DFT results

Formula, Space group, Case, Functional, Remark, Work function [eV]
trigonal Mg2HfPt3(10-10) surface, "P-3m1, #164", 3.9 Å slab, rev-vdW-DF2, -, 3.9
tetragonal TiCrN(100) surface, "P4/nmm, #129", 4.4 Å slab, DFT-PBEsol, doubtful, 3.7
monoclinic Sc3PdGe3(001) surface, "C2/m, #12", 12.3 Å slab, DFT-HSE06, -, 3.6
monoclinic Y3Au2Ge4(110) surface, "C2/m, #12", 8.0 Å slab, DFT-r2SCAN, -, 3.6
rhombohedral K2AgNiBr6(10-10) surface, "R-3, #148", 6.3 Å slab, mBEEF, -, 6.6
tetragonal Nb8Au(100) surface, "I4/mmm, #139", 14.5 Å slab, DFT-HSE06, -, 3.7
hexagonal Ni5Si(10-10) surface, "P-62m, #189", 3.7 Å slab, DFT-PBEsol, -, 4.6
ScZrNi2, Fm-3m, "(110) surface, 8.9 Å film", DFT-HSE06, -, 3.5
orthorhombic SrMgSi(100) surface, "Pnma, #62", 3.9 Å slab, DFT-HSE06, doubtful, 3.1
tetragonal CrCuAl(100) surface, "P4/nmm, #129", 8.8 Å slab, DFT-r2SCAN, -, 4.0
Ti2Mo2Ru, I4/mmm, "(110) surface, 8.7 Å film", DFT-PBEsol, -, 4.5
tetragonal YAlSi(110) surface, "I4_1md, #109", 5.7 Å slab, DFT-PBEsol, -, 3.9